Simulation summary

| Crystal | Space group | Functional | Result |
|---|---|---|---|
| IrBiO₄ | P2₁/c, no. 14 | r2SCAN | average Bader volume of Bi 16.4 Å^3; average Bader volume of Ir 11.7 Å^3; average Bader volume of O 11.9 Å^3 |
| SnPd₅ | C2/m, no. 12 | r2SCAN | average Bader volume of Pd 15.7 Å^3; average Bader volume of Sn 15.2 Å^3 |
| CoNa₂Cl₆ | P2₁/c, no. 14 | r2SCAN+U | average Bader volume of Na 9.6 Å^3; average Bader volume of Co 8.5 Å^3; average Bader volume of Cl 28.8 Å^3 |
| SrNi3Ti4O12 | Im-3 | r2SCAN+U | average Bader volume of Sr 13.9 Å^3; average Bader volume of Ni 9.7 Å^3; average Bader volume of Ti 6.7 Å^3; average Bader volume of O 11.5 Å^3 |
| C₁₁H₈AgN₃O₃S | P1̄, no. 2 | r2SCAN+rVV10 | average Bader volume of Ag 21.5 Å^3; average Bader volume of C 10.0 Å^3; average Bader volume of O 18.4 Å^3; average Bader volume of N 12.7 Å^3; average Bader volume of H 6.0 Å^3; average Bader volume of S 5.7 Å^3 |
| PtPd₅Mg₆ | Cmmm, no. 65 | r2SCAN | average Bader volume of Mg 5.4 Å^3; average Bader volume of Pd 25.2 Å^3; average Bader volume of Pt 29.0 Å^3 |
| Na5Pr4Si4O16F | I-4 | r2SCAN | average Bader volume of Na 9.1 Å^3; average Bader volume of Pr 16.3 Å^3; average Bader volume of Si 2.8 Å^3; average Bader volume of O 16.4 Å^3; average Bader volume of F 13.0 Å^3 |
| Pt2Se3S | P-3m1 | r2SCAN+rVV10 | average Bader volume of Pt 17.4 Å^3; average Bader volume of Se 22.8 Å^3; average Bader volume of S 20.7 Å^3 |